CsCl2 (C2/m), on the lattice of CsBr2 by GW (G0W0@r2SCAN) -> theoretical band gap 5.5 eV
Al2WO6 (P-31m), -1.2% biaxial strain in the (0001) plane by DD-r2SCANH -> theoretical band gap 4.6 eV
NaAlAsH (P63mc), -2% uniaxial strain along [11-20] by evGW@r2SCAN -> theoretical band gap 3.3 eV
Y2NiAuC (P4/mmm) by r2SCAN+rVV10 -> theoretical band gap 0.0 eV
Cs2KAlF6 (Fm-3m), on the lattice of Cs2KSbF6 by HSE06 hybrid DFT -> theoretical band gap 7.6 eV
Ga5P2As2Sb (R3m), on the lattice of In5P2As2Sb by HSE06 hybrid DFT -> theoretical band gap 0.0 eV
ZrSi2Ge3 (P3m1) by HSE06 hybrid DFT -> theoretical band gap 0.2 eV
LuMg5Pd3Zn3 (Imm2) by vdW-DF-cx -> theoretical band gap 0.0 eV